Within PBEsol+DMFT, Ti2NbP (Cmcm) is found to have a largest persistent d-electron local moment in the paramagnet of 0.132 Bohr magnetons, a largest instantaneous d-shell magnetic moment of 1.731 Bohr magnetons and a quasiparticle mass renormalization of 1.162.